{"formula": "zinc-blende GaBi", "sg": "F-43m", "case": "In substituting for Ga, 1 in 16", "xc": "GGA-PBEsol", "substitution energy E_sub [eV]": 0.07}
{"formula": "CsCl-type LiHg", "case": "Au incorporated on the Hg sublattice (AuHg), 1 in 16", "xc": "optB88-vdW", "remark": "doubtful", "substitution energy E_sub [eV]": -0.45}